Simulation summary

[ωB97X-D3(BJ)] gaseous HfI⁻, triplet, anion of: hafnium monoiodide: zero-point energy = 0.009 eV, harmonic frequency ω_e = 150 cm-1
[ωB97X-D3(BJ)] gaseous GaF3⁻, doublet, anion of: gallium trifluoride: zero-point energy = 0.140 eV
[ωB97X-D3(BJ)] gaseous Ga(vinyl)2, name: divinylgallium: zero-point energy = 2.270 eV
[ωB97X-D3(BJ)] gaseous YH3⁺, doublet, rearranged, cation of: yttrium trihydride: zero-point energy = 0.488 eV
[ωB97X-D3(BJ)] gaseous MoCl3I⁺, doublet, cation of: trichloroiodomolybdenum: zero-point energy = 0.138 eV, highest ν_harm = 522 cm-1
[ωB97X-D3(BJ)] gaseous Y(SH)3, name: tris(sulfanyl)yttrium: zero-point energy = 0.696 eV, lowest harmonic vibrational frequency = 41 cm-1, highest ν_harm = 2715 cm-1
[ωB97X-D3(BJ)] gaseous C6H5Br⁺, doublet, cation of: bromobenzene: zero-point energy = 2.468 eV
[ωB97X-D3(BJ)] gaseous SiF3(OMe)⁺, doublet, cation of: trifluoro(methoxy)silane: zero-point energy = 1.322 eV
[ωB97X-D3(BJ)] gaseous SnH2(OMe)⁺, singlet, cation of: dihydrido(methoxo)tin: zero-point energy = 1.510 eV, lowest harmonic vibrational frequency = 107 cm-1, highest ν_harm = 3188 cm-1
[ωB97X-D3(BJ)] gaseous MgHEt, name: ethylhydridomagnesium: zero-point energy = 1.874 eV
[ωB97X-D3(BJ)] gaseous SiF2(NMe2)⁺, singlet, cation of: (dimethylamido)difluorosilicon: zero-point energy = 2.475 eV
[ωB97X-D3(BJ)] gaseous PF2Br, name: bromodifluorophosphine: zero-point energy = 0.190 eV